We ran GGA-PBEsol on monoclinic Sc2InGaY2N6 (space group #5) and found that its volume is 12 Å³/atom.
When Cd2SbBr (space group P3m1) is calculated with PET-OMat-S (machine-learned potential), the energy of formation is -0.3 eV/atom.
We ran r²SCAN on cubic Mg4Ag3Au (space group #229) (-0.75% biaxial strain parallel to (001)) (remark: doubtful) and found that its density of states within about 0.2 eV of the Fermi level is 0.281 states/eV per atom.
We ran PET-OMat-S (machine-learned potential) on rhombohedral PbZnSeTe (space group #160) (remark: doubtful: this method may have relaxed the cell to another structure than the given one; without LO-TO splitting) and found that its top optical phonon is 163 cm-1.
We ran GGA-PBE on rhombohedral HfTaN2 (space group #160) and found that its volume is 14 Å³/atom.
When orthorhombic PdPt2Ni (space group #47) is calculated with GGA-PBEsol (remark: doubtful: it includes the strain energy of another functional's geometry), the energy of formation is 0.0 eV/atom.
When rhombohedral BiCu3S3 (space group #148) (+1.6% biaxial strain parallel to (0001)) is calculated with GGA-PBE, the energy relative to the unstrained cell is 3.051 meV/atom and the mean in-plane stress, positive in tension is 1.520 GPa.
When GeSi5N8 (space group I-4) (+2% biaxial strain in the (110) plane) is calculated with HSE06@PBE, the calculated smallest direct gap is 5.041 eV.